Computed values

[PBEsol] A-type Gd₂O₃, Na substituting for Gd (Na_Gd), 16.7% Na substitution: net magnetic moment of the simulation cell (spin only) = 33 Bohr magnetons, highest spin magnetic moment among all atomic sites = 6.770 Bohr magnetons
[PBEsol+SOC] orthorhombic Cs₂CoSiO₄ (Cmc2₁), vanadium substituting for Si, site fraction 1/4: net magnetic moment of the simulation cell (spin only) = 10.99 Bohr magnetons, highest spin magnetic moment among all atomic sites = 2.437 Bohr magnetons, maximum absolute local orbital moment = 0.197 Bohr magnetons
[r²SCAN+D3(BJ)] hexagonal CdO (P6₃mc), neutral missing Cd atom (V_Cd) (site 1 of 2), periodic cell with 32 atoms (remark: doubtful: the moment doesn't fit the electron count, so bands are partly filled on this k-mesh): net magnetic moment of the simulation cell (spin only) = 1.749 Bohr magnetons, highest spin magnetic moment among all atomic sites = 0.467 Bohr magnetons
[rev-vdW-DF2] ZrVAt6 (P-31m), neutral Zr-on-At antisite, 24-atom cell: net magnetic moment of the simulation cell (spin only) = 7.996 Bohr magnetons, highest spin magnetic moment among all atomic sites = 2.487 Bohr magnetons
[r2SCAN] tetragonal Rh₃Pt₅ (I4/mmm), Ni substituting for Pt (Ni_Pt) (next to 6 Pt and 6 Rh), site fraction 1/20 (remark: doubtful): net magnetic moment of the simulation cell (spin only) = 13.83 Bohr magnetons
[r²SCAN-L] rhombohedral Co₃PdNi (R3m), Fe substituting for Co (Fe_Co) (next to 9 Co and 3 Ni), 16.7% Fe substitution (remark: doubtful: differences from other cells or methods may come from unequal k-meshes, smearings or other settings): net magnetic moment of the simulation cell (spin only) = 13.15 Bohr magnetons
[PBEsol] rhombohedral CsClF₂ (R-3m), neutral missing F atom (V_F), periodic cell with 32 atoms: net magnetic moment of the simulation cell (spin only) = 1 Bohr magnetons, highest spin magnetic moment among all atomic sites = 0.455 Bohr magnetons
[r2SCAN] monoclinic Ba₄Bi₂O (P2₁/m), neutral missing Bi atom (V_Bi) (11-fold site), periodic cell with 28 atoms: net magnetic moment of the simulation cell (spin only) = 1 Bohr magnetons, highest spin magnetic moment among all atomic sites = 0.034 Bohr magnetons
[r2SCAN] monoclinic Cr₅S₈ (C2/m), neutral N at an interstitial site (Nᵢ), periodic cell with 26 atoms (remark: not the ground state; doubtful: the result may owe much to the strain of another method's geometry): net magnetic moment of the simulation cell (spin only) = 27 Bohr magnetons
[r²SCAN+D3(BJ)-ATM] rhombohedral CaAl₂B₂O₇ (R32), Cd substituting for Al (Cd_Al), site fraction 1/8: net magnetic moment of the simulation cell (spin only) = 1 Bohr magnetons, highest spin magnetic moment among all atomic sites = 0.495 Bohr magnetons
[r2SCAN] rhombohedral LaScFe₂O₆ (R3), neutral Sc antisite on the Fe site (Sc_Fe) (site 1 of 2), periodic cell with 40 atoms: net magnetic moment of the simulation cell (spin only) = 35 Bohr magnetons, highest spin magnetic moment among all atomic sites = 4.015 Bohr magnetons
[r²SCAN+rVV10] tetragonal ordered CsSrP₀.₅As₀.₅ (P4mm), neutral missing Cs atom (V_Cs) (next to 1 P), periodic cell with 24 atoms: net magnetic moment of the simulation cell (spin only) = 0.925 Bohr magnetons, highest spin magnetic moment among all atomic sites = 0.064 Bohr magnetons
[r2SCAN] monoclinic YCuW₂O₈ (P2/c), Pb substituting for Cu (Pb_Cu), site fraction 1/4: net magnetic moment of the simulation cell (spin only) = 1 Bohr magnetons, highest spin magnetic moment among all atomic sites = 0.152 Bohr magnetons
[SCAN+rVV10] wurtzite CdS, Zr substituting for Cd (Zr_Cd), site fraction 1/18 (remark: doubtful: the moment doesn't fit the electron count, so bands are partly filled on this k-mesh): net magnetic moment of the simulation cell (spin only) = 1.749 Bohr magnetons, highest spin magnetic moment among all atomic sites = 1.001 Bohr magnetons
[BEEF-vdW] cubic AgBC₄N₄ (P-43m), Y substituting for Ag (Y_Ag), site fraction 1/4: net magnetic moment of the simulation cell (spin only) = 1.999 Bohr magnetons, highest spin magnetic moment among all atomic sites = 0.562 Bohr magnetons
[PBEsol+SOC] tetragonal Ba₃SiO₅ (I4/mcm), Fe substituting for Si (Fe_Si), site fraction 1/4: net magnetic moment of the simulation cell (spin only) = 3.994 Bohr magnetons, highest spin magnetic moment among all atomic sites = 2.905 Bohr magnetons, maximum absolute local orbital moment = 0.126 Bohr magnetons